DFT results

## HfZrN [Pmn2_1, orthorhombic], (100) facet, 8.2 Å film
LDA results
calculated E_gap: 0.0 eV

## MgCd2O3 [P-3m1, trigonal], (10-10) facet, 11.2 Å film
PBEsol results
surface energy σ: 2.2 J/m2